GW (G0W0@r2SCAN) predicts that Al2Mg2Se5 (space group P-3m1, #164) has a calculated minimum direct energy gap of 2.89 eV, a Z factor at the valence band edge of 0.79, a renormalisation factor Z at the conduction-band minimum of 0.81, a calculated band-gap energy (incl. SOC) of 2.76 eV and a calculated smallest direct gap including spin–orbit coupling (SOC) of 2.76 eV. DFT-HSE06 predicts that Rb3CeBi2S6 (space group C2/m) has a calculated minimum direct energy gap of 2.92 eV. DFT-HSE06 gives Suzuki-type MgLi6Cl8 (space group Fm-3m, #225) a calculated minimum direct energy gap of 7.50 eV and a calculated band-gap energy (incl. SOC) of 7.46 eV. DFT-r2SCAN gives MgInTiS4 (space group Imma) a calculated minimum direct energy gap of 0.46 eV. DFT-HSE06 gives Ba3BiN2 (space group Cmcm) a calculated minimum direct energy gap of 1.10 eV and a calculated band-gap energy (incl. SOC) of 1.04 eV. DFT-HSE06 predicts that C2H8BiGeNS4 (space group P21) has a calculated minimum direct energy gap of 3.00 eV, a calculated band-gap energy (incl. SOC) of 2.39 eV and a calculated smallest direct gap including spin–orbit coupling (SOC) of 2.49 eV. DFT-HSE06 predicts that Ba2LaCrO6 (space group C2/m) has a calculated minimum direct energy gap of 1.82 eV. DFT-HSE06 gives RhLi2NaH6 (space group P-3m1, #164) a calculated minimum direct energy gap of 4.70 eV and a calculated band-gap energy (incl. SOC) of 3.85 eV.